Calculated properties

Compound & Method & Remark & Result \\
\hline
Ba(110) on TaN-ended Ta2N(10−11) (ε-Fe2N structure) & r²SCAN+rVV10 & - & work of separation W$_{sep}$ 1.71 J/m²; W$_{adh}$ (upper limit 2 × metal surface energy) 0.798 J/m²; contact angle (CA) 0 °; interfacial separation 2.01 Å \\
Mg$_2$Si(110)/Ca$_3$SiO(001) stack & r²SCAN+rVV10 & - & work of separation W$_{sep}$ 1.18 J/m²; closest atomic contact across the interface 2.74 Å; interface dipole Δ 1.49 eV \\
P-4m2 HgCdTe2(100) [zincblende (110)] on R-3c Al2O3(01-12) & r²SCAN+rVV10 & - & work of separation W$_{sep}$ 0.532 J/m²; closest atomic contact across the interface 2.39 Å; interface dipole Δ 0.0641 eV \\
Be(10$\bar{1}$1)/BiInO$_3$(100) stack, coincidence cell 3 & r²SCAN+rVV10 & this method failed a lab check: work of separation & work of separation W$_{sep}$ 2.31 J/m² \\
hexagonal C(0001)/RuGa$_2$(010) stack & r²SCAN+rVV10 & this method failed a lab check: work of separation & work of separation W$_{sep}$ 0.381 J/m² \\
AlInN$_2$(010) [wurtzite (10-10)]/Ta$_3$N$_5$(110) stack & r²SCAN+rVV10 & - & work of separation W$_{sep}$ 2.45 J/m²; closest atomic contact across the interface 2.10 Å; interface dipole Δ -0.897 eV \\
Pnma PtSi(100) on 4H SiC(0001)A & r²SCAN+rVV10 & this method failed a lab check: work of separation & work of separation W$_{sep}$ 4.41 J/m² \\
R-3m TlBiS2(01-12) on I-42d MgGeP2(110) & r²SCAN+rVV10 & - & work of separation W$_{sep}$ 0.764 J/m²; closest atomic contact across the interface 2.29 Å; interface dipole Δ -0.175 eV \\